Simulation summary

## RhTiP (F-43m)
HSE06 results
average electron effective mass: 0.57 m₀

## YGeNO2 (Imma)
PBEsol results
average electron effective mass: 0.74 m₀

## ordered Ca0.25Sr0.75S (P4/mmm)
r2SCAN results
remark: doubtful
average electron effective mass: 0.42 m₀

## ZnSnPb2Te4 (Pm)
MS2 results
remark: doubtful
average electron effective mass: 0.29 m₀